cyclo[CH(SiI3)CHCHCHCH] on Ni-terminated δ-Ni2Si(100) (axes b < a < c) was studied in rev-vdW-DF2, where its shortest bond from adsorbate I to surface Ni equals 2.62 Å, its shortest bond from adsorbate C to surface Ni equals 2.08 Å, its longest I-Si bond length within the adsorbate equals 2.57 Å, its Si-C bond length within the adsorbate equals 1.89 Å and its longest C-C bond length within the adsorbate equals 1.52 Å.
Within DFT-r2SCAN, a Ga atom (bonded to 5 O; 3.93 Å from the defect) at an O vacancy (charge 0; the missing O was bonded to 2 In, 1 Ga and 1 Zn; nearest metals Zn at 1.4 Å, In at 2.3 Å, In at 2.4 Å, Ga at 2.4 Å and Zn at 3.5 Å) in amorphous In-Ga-Zn oxide (In:Ga:Zn = 2:1:1) (remark: such values missed their lab check; a learned potential made the glass; it may ionize in a larger cell) is found to have a quadrupole coupling C_Q of ⁷¹Ga of 12.9 MHz and a field-gradient asymmetry η of 0.49.